DFT results

r²SCAN+rVV10 gives rhombohedral Fe2O3(01-12) on a rhombohedral MgTiO3(01-12) substrate, coincidence cell 2 an interface separation energy of 2.77 J m-2, a minimum atom–atom distance between film and substrate of 1.90 angstrom and an interface dipole (ID) of 0.468 eV.

r²SCAN predicts that ZrCoSi (Pnma) has a bulk elastic modulus of 165 GPa.

HSE06 + SOC gives In0.6875Ga0.3125As0.8125P0.1875/In0.375Al0.625As0.6875P0.3125, strained to In0.375Al0.625As0.6875P0.3125 (001) a ΔE_c (In0.375Al0.625As0.6875P0.3125 relative to In0.6875Ga0.3125As0.8125P0.1875) of 0.773 eV, a ΔE_v (In0.6875Ga0.3125As0.8125P0.1875 relative to In0.375Al0.625As0.6875P0.3125) of 0.487 eV, a computed band gap of In0.6875Ga0.3125As0.8125P0.1875 of 0.693 eV and a computed band gap of In0.375Al0.625As0.6875P0.3125 of 1.95 eV.

GGA-PBEsol predicts that cubic Laves phase HfV2 has a formation energy from the elements of 0.04 eV atom⁻¹.